First-principles data

Calculations on a neutral Ta-on-Ti antisite defect in Si6 Ta1 Ti2 (C222) (36-atom cell, from the pure elements) with hybrid DFT (HSE06) (remark: doubtful: it includes the strain energy of another functional's geometry) yield a defect formation enthalpy ΔH_f of -0.1 eV.
With optB88-vdW, we obtain for a neutral La-site vacancy in H4 La2 Te1 (R-3m) (49-atom cell, from the pure elements) (remark: doubtful: it includes the strain energy of another functional's geometry) a defect formation enthalpy ΔH_f of 8.5 eV.
Calculations on a neutral Al-on-Ru antisite defect in Al3 Ni2 Ru1 (P-3m1) (36-atom cell, from the pure elements) with MACE-MPA-0 (machine-learned potential) yield a defect formation enthalpy ΔH_f of 1.5 eV.
Calculations on a neutral Al-site vacancy in Al1 Au2 Pd5 (I4/mmm) (32-atom cell, from the pure elements) with DFT (r2SCAN) yield a defect formation enthalpy ΔH_f of 4.1 eV.
With MACE-MPA-0 (machine-learned potential), we obtain for a neutral Ni vacancy in ScPdNi2 (P4/mmm) (32-atom cell, from the pure elements) a defect formation enthalpy ΔH_f of 1.1 eV.
Calculations on a neutral Sb-on-Co antisite defect (8-fold site) in Co5 Nb4 Sb5 (I-4) (28-atom cell, from the pure elements) with hybrid DFT (HSE06) (remark: doubtful: it includes the strain energy of another functional's geometry) yield a defect formation enthalpy ΔH_f of 6.1 eV.
With DFT (r2SCAN), we obtain for a neutral Pt-on-Zn antisite defect in Al1 Pt1 Zn2 (P63/mmc) (32-atom cell, from the pure elements) (remark: doubtful) a defect formation enthalpy ΔH_f of -0.5 eV.
With DFT (LDA), we obtain for a neutral In-on-P antisite in InGaPSb (I212121) (32-atom cell, from the pure elements) (remark: doubtful: it includes the strain energy of another functional's geometry) a defect formation enthalpy ΔH_f of 1.5 eV.
Calculations on a neutral Cu-site vacancy (site 4 of 7) in Cu13 Pd2 (P-1) (30-atom cell, Cu-rich) with hybrid DFT (HSE06) (remark: doubtful: it includes the strain energy of another functional's geometry) yield a defect formation enthalpy ΔH_f of 1.0 eV.
Calculations on a neutral Zn-on-Ni antisite defect (next to 10 Ni and 2 Zn) in Ni7 Zn1 (Fm-3m) (32-atom cell, Ni-rich) with DFT (r2SCAN) (remark: doubtful) yield a defect formation enthalpy ΔH_f of 0.2 eV.
With r2SCAN+D3(BJ)-ATM, we obtain for a neutral Se-site vacancy (3-fold site) in Cs2 Se4 Sn2 Sr1 (C2/m) (27-atom cell, from the pure elements) a defect formation enthalpy ΔH_f of 2.8 eV.
Calculations on a neutral Ca-site vacancy in Au1 Bi1 Ca1 (Cmc21) (24-atom cell, from the pure elements) with optB88-vdW (remark: doubtful: it includes the strain energy of another functional's geometry) yield a defect formation enthalpy ΔH_f of 2.2 eV.
With DFT (PBEsol), we obtain for a neutral V vacancy in V2W5Mo5 (C2/m) (36-atom cell, from the pure elements) a defect formation enthalpy ΔH_f of 4.0 eV.
Calculations on a neutral Hf-on-Al antisite (site 1 of 2) in Hf2Zr2Al3 (Cmmm) (28-atom cell, from the pure elements) with vdW-DF3-opt1 (remark: doubtful: it includes the strain energy of another functional's geometry) yield a defect formation enthalpy ΔH_f of 2.0 eV.
Calculations on a neutral N interstitial in Ti3In (Fm-3m) (32-atom cell, Ti-rich) with r2SCAN+rVV10 (remark: doubtful: it includes the strain energy of another functional's geometry) yield a defect formation enthalpy ΔH_f of -2.7 eV.
With MACE-MPA-0 (machine-learned potential), we obtain for a neutral Sr vacancy in Sr3Ir4Sn4 (I-42m) (33-atom cell, from the pure elements) a defect formation enthalpy ΔH_f of 2.0 eV.
With hybrid DFT (HSE06), we obtain for a neutral Cu-site vacancy in Cu2 Hf1 Sc3 (P4/mmm) (24-atom cell, from the pure elements) (remark: doubtful: it includes the strain energy of another functional's geometry) a defect formation enthalpy ΔH_f of 1.3 eV.
With DFT (PBEsol), we obtain for a neutral O vacancy in Ba2ZrFeO6 (I4/mmm) (30-atom cell, from the pure elements) (remark: doubtful: the cell isn't fully relaxed) a defect formation enthalpy ΔH_f of 4.1 eV.
Calculations on a neutral Nb-site vacancy (site 4 of 6) in Nb14 Pt1 Ru1 (Cmmm) (32-atom cell, from the pure elements) with hybrid DFT (HSE06) (remark: doubtful: it includes the strain energy of another functional's geometry) yield a defect formation enthalpy ΔH_f of 3.1 eV.
With rev-vdW-DF2, we obtain for a neutral O-site vacancy (site 1 of 4) in Ge3 Hf1 O8 (P2/m) (48-atom cell, from the pure elements) (remark: doubtful: it includes the strain energy of another functional's geometry) a defect formation enthalpy ΔH_f of 4.9 eV.
Calculations on a neutral native Ca interstitial in As3 Ca6 O2 (I4/mmm) (33-atom cell, from the pure elements) with PET-OMat-S (machine-learned potential) yield a defect formation enthalpy ΔH_f of -1.6 eV.
With SevenNet-0 (machine-learned potential), we obtain for a neutral Ga-on-As antisite defect (next to 2 Al and 2 Ga) in Al3 As7 Ga4 (R3) (56-atom cell, from the pure elements) a defect formation enthalpy ΔH_f of 1.6 eV.
Calculations on a neutral In-site vacancy in C1 In1 Sc1 Ti2 (P4/mmm) (30-atom cell, from the pure elements) with r2SCAN+SOC (remark: doubtful: it includes the strain energy of another functional's geometry) yield a defect formation enthalpy ΔH_f of 4.2 eV.
Calculations on a neutral Pt-on-Y antisite in YRhPt (Imma) (36-atom cell, from the pure elements) with r2SCAN+SOC (remark: doubtful: it includes the strain energy of another functional's geometry) yield a defect formation enthalpy ΔH_f of 1.6 eV.
With hybrid DFT (HSE06), we obtain for a neutral N vacancy (next to 3 Hf and 3 Zr) in Hf6ZrC3N4 (C2/m) (42-atom cell, from the pure elements) (remark: doubtful: it includes the strain energy of another functional's geometry) a defect formation enthalpy ΔH_f of 3.3 eV.
Calculations on a neutral Pd-on-Pt antisite defect in Mg1 Pd1 Pt1 Zr1 (F-43m) (32-atom cell, from the pure elements) with OFR2 (remark: doubtful: it includes the strain energy of another functional's geometry) yield a defect formation enthalpy ΔH_f of 0.7 eV.
With hybrid DFT (HSE06), we obtain for a neutral H interstitial in Bi2 Rh3 S2 (I213) (28-atom cell, from the pure elements) (remark: doubtful: it includes the strain energy of another functional's geometry) a defect formation enthalpy ΔH_f of 0.0 eV.
Calculations on a neutral Si vacancy (site 3 of 8) in Si2CGe (Cm) (48-atom cell, from the pure elements) with DFT (PBEsol) yield a defect formation enthalpy ΔH_f of -2.6 eV.
With DFT (r2SCAN), we obtain for a neutral native O interstitial in Ca3 Mn1 Ni1 O6 (R-3c) (44-atom cell, from the pure elements) (remark: not the ground state) a defect formation enthalpy ΔH_f of 1.4 eV.
With r2SCAN+D3(BJ), we obtain for a neutral P-site vacancy (site 5 of 8) in ordered Ga0.625Al0.375P (Cm) (32-atom cell, from the pure elements) a defect formation enthalpy ΔH_f of 3.7 eV.
With AM05, we obtain for a neutral Ag vacancy (16-fold site) in CaAg5 (F-43m) (24-atom cell, Ca-rich) (remark: doubtful: a label or description may not fit the structure that was computed) a defect formation enthalpy ΔH_f of 0.9 eV.
With MS2, we obtain for a neutral O-site vacancy (site 3 of 3) in Cr1 Hg5 O6 (C2/c) (24-atom cell, from the pure elements) (remark: doubtful: it includes the strain energy of another functional's geometry) a defect formation enthalpy ΔH_f of 1.5 eV.